PBEsol+D3(BJ) predicts that chalcopyrite AgAlS₂ (110) (8.0 Å film) has an electron affinity of 4.0 eV.
DFT-PBEsol predicts that Ge₅S₂Te₃ (010) in Cm, monoclinic (4.0 Å film) has an electron affinity of 3.7 eV.
DFT-PBEsol gives a sheet of Sb4SeS5 (remark: doubtful) an electron affinity of 4.7 eV.
DFT-PBE predicts that AlKMo₂O₈ (10-10) in P-3m1, trigonal (4.9 Å film) has an electron affinity of 5.8 eV.
PBE0@PBE gives a free-standing 2D crystal of MoS₈W₃ in Cm, monoclinic (2 layers) (remark: doubtful) an electron affinity of 3.3 eV.
PBEsol+D3(BJ) gives a free-standing 2D crystal of Bi₃SbTe₆ in Pm, monoclinic (2 layers) an electron affinity of 4.5 eV.
revPBE gives LuO₄Ta (010) in Pc, monoclinic (5.0 Å film) an electron affinity of 3.0 eV.
DFT (LDA) gives the (100) surface of GeSiO4 in Cmmm (12.1 Å film) an electron affinity of 5.8 eV.
DFT-r2SCAN predicts that AlAs₂B (11-20) in R3m, rhombohedral (9.3 Å film) has an electron affinity of 4.5 eV.
DFT-PBE predicts that the (11-20) surface of InGaPSb in R3m (4.3 Å film) has an electron affinity of 3.7 eV.
HSE06@PBE gives a sheet of WMoSe3Te in Pmc21 (1 layer) (remark: doubtful) an electron affinity of 3.5 eV.
r2SCAN+rVV10 predicts that a sheet of GeSb2Se4 in R3m (1 layer) (remark: doubtful) has an electron affinity of 4.7 eV.